Computed values

We ran GAM on LiNaPb2S3 (Cm) (remark: doubtful: the cell and its end members may not have kept one structure) and found that its mixing energy relative to Na2Pb2S3 and Li2Pb2S3 in the C2/m structure is 13.76 meV atom⁻¹.